Computed values

freestanding ZrO$_{2}$ membrane with (010) faces and 6 cation layers, derived from the monoclinic P21/c polymorph, surface oxygen replaced by chlorine (2 Cl per O), 1 O exchanged per side per 27 Å² by one-shot HSE06 on r2SCAN+rVV10 orbitals and geometries (remark: not checked against measurements) → specific surface energy (mean of both faces, relative to the crystal and free HCl and H2O at 0 K) 0.99 J/m^2, ΔE vs. bulk m-phase (P21/c) and free HCl and H$_{2}$O at 0 K 276.5 meV per cation, total-energy change per oxygen atom of the bare film replaced by 2 Cl, with uptake of HCl and release of H$_{2}$O (exothermic if negative) -0.507 eV, ionisation energy change ΔIE from the bare film (bulk band-edge reference, two-face average) 0.50 eV
hydrogen interstitial defect in a-In-Zn-O, In/Zn = 5/1, q = -1, hydroxyl, r(O–Zn) = 1.89 Å, r(O–In) = 2.14 Å, r(H···O) = 1.76 Å for the next-nearest O by r2SCAN (remark: a learned potential made the glass; this method's wavenumbers just missed their lab check) → O-H stretching vibration wavenumber without anharmonic correction 3300 1/cm, O–H distance 0.985 Å, q$_{Bader}$(H) 0.62 e
amorphous InGaZnO4 of low density (5.53 g/cm³), Ga atom (bonded to 4 O; 3.96 Å from the defect) at interstitial H (charge +1; as a hydroxyl; nearest metals In at 2.7 Å, In at 2.7 Å, Ga at 2.9 Å, In at 3.6 Å and Ga at 4.0 Å) by r2SCAN (remark: such values missed their lab check; a learned potential made the glass; the sign means little, as η is near 1) → ⁷¹Ga NMR quadrupolar coupling parameter C_Q 18.2 MHz, electric-field-gradient (EFG) asymmetry η 0.92
wurtzite AlN with Ca on 16.7% of the cation sites and Zr on 16.7% of the cation sites, (0001) film at +1% biaxial strain, one quasi-random Al32Ca8Zr8N48 cell by r2SCAN+rVV10 (remark: this method missed its lab check) → electromechanical coupling factor kt² 14.1 %
gaseous Ti(OMe)3(SMe)⁻, doublet, anion of: (methanethiolato)trimethoxotitanium by ωB97X-D3(BJ) → Hirshfeld partial charge on titanium 0.43 e, minimum q$_{Hirshfeld}$ among the OMe ligands -0.38 e, highest Hirshfeld charge on a methoxy ligand -0.34 e, Hirshfeld charge on the methanethiolato ligand -0.36 e, Hirshfeld spin density on Ti 0.88, minimum Hirshfeld spin population on a single methoxide ligand 0.01
amorphous GaZnO_x (Ga/Zn = 2/1), O atom (bonded to 2 Ga and 2 Zn at 1.87 to 2.15 Å), quenched structure 1, no defects by LAK on r2SCAN geometries (remark: such values missed their lab check; a learned potential made the glass) → C_Q(¹⁷O) 1.97 MHz
α-cristobalite SiO$_{2}$(101) surface with 4.9 single silanols/nm², etch step (*O)2SiF2 + COF2(g) → (*O)SiF3 + *OCOF (COF2 breaking the Si-O back bond; once the site has reacted with 1 HF), cell area 1.63 nm² by HSE06-D3(BJ)//r2SCAN+rVV10 with a CCSD(T) cluster correction (remark: r2SCAN+rVV10 missed its lab check on barriers) → E(TS) − E(adsorbed reactants) 2.29 eV, E$_{TS}$ (relative to separated reactants) 1.88 eV, reverse activation barrier 2.06 eV
clean Si(001)-(2×1), reaction SiHCl(g) → SiHCl* (addition to dangling bonds; the Si atom bridges the two sites) at the two atoms of one dimer (bare Si and bare Si), 2.36 nm² supercell by r2SCAN+rVV10 (remark: not checked against measurements) → reaction energy relative to the separated reactants -3.24 eV
SiOCH(CH2N(CH3)2)(CH3) adsorbed on Ni/Si-terminated NiSi(010) (axes b < a < c) by r2SCAN+rVV10//rev-vdW-DF2 (remark: the same calculation in rev-vdW-DF2 missed its lab check) → ΔE$_{f}$ (references: CH$_{4}$(g), NH$_{3}$(g), H$_{2}$O(g), SiH$_{4}$(g), H$_{2}$(g)) 2.44 eV
bare anatase-phase TiO$_{2}$ (101) substrate, Mo atom (in Cl3MoO; bonded to O and 3 Cl, and to O of the surface) of reacted MoOCl4 (split into Cl3MoO (on O and Ti) and Cl (on Ti)), areal coverage of 0.86 per square nanometer by r2SCAN+rVV10 (remark: other products may be lower) → bond length d(Mo-O) 1.70 Å, minimum Mo–Cl bond length 2.25 Å, longest Mo-Cl bond distance 2.50 Å, d(Mo–O_surf) 1.78 Å, Δz above the uppermost heavy atom of the adsorbate-free surface 1.8 Å
cleavage of the Si–N bond of the silicon nitride cluster model Si(OH)$_{3}$-N(SiH$_{3}$)$_{2}$ by H$_{2}$SO$_{4}$ in aqueous solution, 1 M pre-complexed etchant, +3 explicit H2O, associative route by PBE0-D3(BJ)/SMD//B3LYP-D4 (remark: this method missed its lab check; the change with temperature is unreliable; ωB97M-V's Si-N barriers are far below those from measured etch rates) → lg(k/s⁻¹) per bond from Eyring theory at 80 °C and c(preassociated etchant) = 1 mol/L 4.3, lg(k/s⁻¹) per bond from Eyring theory at 160 °C and c(preassociated etchant) = 1 mol/L 4.0
atomic P on the W(110) surface, 1.8 P atoms/nm², most stable site by rev-vdW-DF2 → frozen-host frequency of the lowest-lying of the three vibrational modes of the phosphorus atom 115 1/cm, P vib. freq. (fixed host, 2nd highest of 3 modes) 277 1/cm, P vibrational frequency (highest of three modes, frozen lattice) 341 1/cm